Calculated properties

optB88-vdW predicts that Ca$_{2}$BiBr in R$\bar{3}$m, No. 166 has a m$_{e}$* of 0.17 m₀.

DFT-PBEsol predicts that VWSe$_{2}$Te$_{2}$ in P3m1, No. 156 has a total magnetic moment per atom of 0.14 μ_B/atom.

PET-OMat-S (machine-learned potential) gives TaTi$_{2}$Mo$_{9}$ in Immm, No. 71 an atomic volume of 15.9 A^3/atom.

DFT-r2SCAN predicts that GaAlIn3BAs6 in No. 8 (remark: doubtful: the gap is so narrow that the bands may be inverted) has a reciprocal of the direction-averaged inverse hole effective mass of 0.088 m₀.

rev-vdW-DF2 gives 2H-tungsten(IV) sulfide (+2.25% shear deformation between [0001] and [1$\bar{1}$00]) a minimum optical phonon frequency ω$_{min}$ at the Γ point (imaginary modes negative) of 24.85 cm^-1.

r2SCAN+D3(BJ) predicts that Pd$_{2}$PtTeS$_{4}$Se in P1, No. 1 has a mean interatomic distance between palladium and its 6 nearest neighbouring atoms of 2.473 Å.

HSE12s predicts that Na$_{2}$BiInTe$_{4}$ in P2/m, No. 10 has a theoretical minimum direct band gap of 1.012 eV and a reciprocal of the direction-averaged inverse hole effective mass of 0.556 m₀.

DFT-r2SCAN gives MgIn2Se2Te2 in P1 a m$_{e}$* of 0.18 m₀.

WC gives Sr$_{2}$ZnSe$_{2}$F$_{2}$ in P$\bar{4}$m2, No. 115 a minimum optical phonon frequency ω$_{min}$ at the Γ point (imaginary modes negative) of 78.93 cm^-1.

DFT-HSE06 predicts that Pb$_{4}$CGe$_{3}$ in P$\bar{4}$m2, No. 115 (-3% equibiaxial strain in (001)) (remark: without LO-TO splitting) has a highest-frequency Γ mode without LO–TO splitting of 425 cm^-1.

DFT-r2SCAN gives Ba2IrCu in R3m (at 1 GPa) a minimum optical phonon frequency ω$_{min}$ at the Γ point (imaginary modes negative) of 56.96 cm^-1.

SevenNet-l3i5 (machine-learned potential) predicts that Ta$_{2}$Os in P$\bar{3}$m1, No. 164 has a minimum optical phonon frequency ω$_{min}$ at the Γ point (imaginary modes negative) of 72.17 cm^-1.

Stillinger-Weber (force field) gives Cd$_{3}$HgS$_{3}$Te in P3m1, No. 156 a minimum optical phonon frequency ω$_{min}$ at the Γ point (imaginary modes negative) of 45.77 cm^-1.

DFT-PBEsol gives BaRh$_{3}$Ge$_{2}$ in P6/mmm, No. 191 a theoretical band gap E$_{g}$ of 0.00 eV.

DFT-HSE06 predicts that ZrGaAl$_{2}$ in I4/mmm, No. 139 has a bulk modulus B$_{0}$ of 110 GPa.

DFT-r2SCAN predicts that GaAlNAs in P3m1, No. 156 (at 6 GPa) has a ρλ along the c-axis of 101.4 10⁻¹⁶ Ω m².

PET-OMat-S+D3(BJ) (machine-learned potential) predicts that PbSb2O6-type calcium metaantimonate (-1.5% equibiaxial strain in (0001)) has an orientation-averaged phonon thermal conductivity at 300 K of 11.83 W/(m·K), a basal-plane (⊥ c) lattice thermal conductivity at T = 300 K of 14.62 W/(m·K), a κ$_{L}$ along the c axis at 300 K of 6.266 W/(m·K) and a mean κ$_{lat}$ of the monoisotopic crystal at T = 300 K of 11.96 W/(m·K).

PET-MAD-S 1.6 (machine-learned potential) predicts that ZrMo$_{2}$Si$_{6}$ in C222, No. 21 has a minimum optical phonon frequency ω$_{min}$ at the Γ point (imaginary modes negative) of 165.1 cm^-1.

DFT-PBEsol predicts that cubic perovskite BaMoO$_{3}$ in Pm$\bar{3}$m, No. 221 (uniaxially strained by -0.5% along [001]) has an atomic volume of 12.9 A^3/atom.

DFT-r2SCAN gives GaAl$_{3}$PAs$_{3}$ in Cm, No. 8 (-0.5% equibiaxial strain in (010)) a minimum optical phonon frequency ω$_{min}$ at the Γ point (imaginary modes negative) of 74.27 cm^-1, an average ε$_{∞}$ of 8.602 and a static refractive index n(0) averaged over directions of 2.933.

DFT (LDA) predicts that SrNiSeO$_{6}$ in P312, No. 149 (at 6 GPa) (remark: doubtful) has an average ε$_{∞}$ of 5.771 and a static refractive index n(0) averaged over directions of 2.402.

DFT-HSE06 predicts that GePbS$_{4}$ in I$\bar{4}$, No. 82 (remark: doubtful) has a m$_{e}$* of 0.49 m₀.

HSE06+BSE predicts that Ge$_{2}$N$_{2}$O in Cmc2$_{1}$, No. 36 has a real part of the complex refractive index at 589 nm with excitonic effects of 2.106. When Ge2N2O (phase not stated) is measured, the refractive index is 1.8 (film, GeO2 layer nitrided by long ammonia anneal).

PET-OMat-S (machine-learned potential) predicts that MnNiIrPt in Pmmm, No. 47 has a Voigt–Reuss–Hill shear modulus of 113.4 GPa, a Hill Young's modulus E$_{H}$ of 283.8 GPa, a Voigt-Reuss-Hill Poisson ratio ν$_{VRH}$ of 0.252, a polycrystalline longitudinal elastic wave velocity v$_{l}$ of 4.699 km s⁻¹, a transverse sound velocity v$_{t}$ of the polycrystalline aggregate of 2.706 km s⁻¹ and a Debye characteristic temperature from elastic data of 376.4 K.